First-principles data

a trigonal ZrS2(0001)/tetragonal Zr3GeO8(101) stack was studied in r2SCAN+rVV10, where its interfacial work of separation equals 0.73 J/m², its minimum interfacial distance equals 2.01 Å and its interface dipole potential step ΔV equals 0.51 eV.

a tetragonal Nb3Si2(100)/hexagonal NiAs(10-10) stack was studied in r2SCAN+rVV10, where its interfacial work of separation equals 3.00 J/m², its minimum interfacial distance equals 2.31 Å and its work function difference (Nb3Si2 minus NiAs) equals -1.64 eV.

Within r2SCAN+rVV10, a bixbyite Dy2O3(110)/cubic MgS(100) stack is found to have an interfacial work of separation of 1.28 J/m², a minimum interfacial distance of 2.05 Å and an interface dipole potential step ΔV of -2.04 eV.

Within r2SCAN+rVV10, Bi(0001) on MgO(110) (remark: this method failed a lab check: a work of adhesion's change between two substrates) is found to have an interfacial work of separation of 0.56 J/m², an effective work of adhesion min(W_sep, 2γ_metal) of 0.56 J/m² and a contact angle of 38 °. As measured, Bi on MgO has a work of adhesion of 0.052 J/m² (single crystal, (111) face, 873 K, liquid metal, from contact angle).

a monoclinic CuAl(11-2)/tetragonal WSi2(101) stack was studied in r2SCAN+rVV10, where its interfacial work of separation equals 2.78 J/m², its minimum interfacial distance equals 2.30 Å and its work function difference (CuAl minus WSi2) equals -0.76 eV.

a trigonal PtS2(0001)/orthorhombic CaSO4(100) stack was studied in r2SCAN+rVV10, where its interfacial work of separation equals 0.32 J/m², its minimum interfacial distance equals 3.07 Å and its interface dipole potential step ΔV equals 0.01 eV.

Within r2SCAN+rVV10, a zinc-blende BN(110)/orthorhombic Bi2S3(100) stack is found to have an interfacial work of separation of 0.44 J/m², a minimum interfacial distance of 2.07 Å and an interface dipole potential step ΔV of 0.82 eV.

Au(111) on BaO-ended BaZrO3(001) was studied in r2SCAN+rVV10 (remark: this method failed a lab check: a work of adhesion's change between two substrates), where its interfacial work of separation equals 0.69 J/m², its effective work of adhesion min(W_sep, 2γ_metal) equals 0.69 J/m² and its contact angle equals 116 °.

Within r2SCAN+rVV10, a trigonal La2O3(01-11)/orthorhombic Ag2BaSnSe4(001) stack is found to have an interfacial work of separation of 0.62 J/m², a minimum interfacial distance of 2.38 Å and an interface dipole potential step ΔV of -1.24 eV.

Within r2SCAN+rVV10, Au(001) on B2O3(01−11) (trigonal boria structure) (remark: this method failed a lab check: a work of adhesion's change between two substrates) is found to have an interfacial work of separation of 0.35 J/m², an effective work of adhesion min(W_sep, 2γ_metal) of 0.35 J/m² and a contact angle of 139 °.

Within r2SCAN+rVV10, P63/mmc Zn(0001) on R-3m SrUO4(01-12) (remark: this method failed a lab check: work of separation) is found to have an interfacial work of separation of 0.80 J/m².

P6422 TaSi2(10-10) on Pm-3m ThTe(110) was studied in r2SCAN+rVV10, where its interfacial work of separation equals 2.52 J/m², its minimum interfacial distance equals 2.75 Å and its work function difference (TaSi2 minus ThTe) equals 1.22 eV.